First-principles data

A defect pair of substitutional N and substitutional P (N$_{Ge}$–P$_{Ge}$) in diamond-cubic germanium (Fd$\bar{3}$m, no. 227) (exp. lattice, q = 0, C3v) was studied in HSE06, where its mean distance from N to 3 Ge neighbours (for the defect's N, 64-site cell, one k-point) equals 1.934 Å and its mean distance from P to 3 Ge neighbours (for the defect's P, 64-site cell, one k-point) equals 2.360 Å.